Calculated properties

compound	functional	remark	result
Mg2Sc2O5 on a GaN substrate	r²SCAN	a learned potential made the glass	insulator density 3.30 g/cm³; insulator's optical permittivity 3.54
AlP/In0.5Al0.25Ga0.25P on GaAs(001)	HSE06 + spin-orbit coupling	-	hole barrier from the first layer into the second -0.261 eV; calculated first layer's gap 1.89 eV